Calculated properties

[r²SCAN] beta-O₂Sb: magnetic moment = 0.00 μB per atom
[r²SCAN+rVV10] GaI₂Y₂ in No. 164: magnetic moment = 0.00 μB per atom
[GGA-PBEsol] BrH₂LiSr in No. 129: computed band gap = 0.61 eV
[HSE06, on the structure from r²SCAN, of the electrons alone, at long wavelengths] K2Zn(N3)4 in P-4: birefringence in HSE06 = 0.154, refractive index in HSE06 = 1.427
[r²SCAN] AsCsO₄Sr in No. 11: density = 4.28 g/cm³, cohesive energy = 4.63 eV/atom
[HSE06] I₃Lu in No. 194: computed band gap = 2.97 eV; vs measured: I3Lu (R-3): band gap = 4.2 eV
[GGA-PBE] Cd₂MgSr in No. 63: volume = 28.2 Å³ per atom
[r²SCAN+rVV10] ZrCuSiAs-type LaZnAsO in P4/nmm: density-of-states mass of the electrons = 0.33 mₑ, electron mass in the lightest direction = 0.18 mₑ, electron mass in the heaviest direction = 1.15 mₑ, electrons' distance to the next band at their edge = 0.76 eV, density-of-states mass of the holes = 1.50 mₑ, hole mass in the lightest direction = 0.31 mₑ
[r²SCAN] Nb3O7Cl in Pnma: magnetic moment = 0.00 μB per atom
[r²SCAN] CaAlCH in R-3m, carriers: holes, per-atom: 0.05: superconducting temperature with 0.05 holes per atom in r2SCAN = 0.2 K, superconducting temperature by anisotropic theory with 0.05 holes per atom in r2SCAN = 0.2 K, electron-phonon coupling λ with 0.05 holes per atom in r2SCAN = 0.30, logarithmic mean energy of the phonons that couple with 0.05 holes per atom in r2SCAN = 39.1 meV
[GGA-PBEsol] SbTe2 in P-3m1: density = 6.79 g/cm³, states at Fermi level = 0.64 per eV per atom
[r²SCAN with spin-orbit coupling] BiCl in No. 12: spin splitting at the valence edge in r2SCAN = 0.000 meV, Rashba coefficient of the valence edge in r2SCAN = 0.00 eV Å, spin splitting at the conduction edge in r2SCAN = 0.000 meV, Rashba coefficient of the conduction edge in r2SCAN = 0.00 eV Å, valley splitting of the valence edge in r2SCAN = 0.000 meV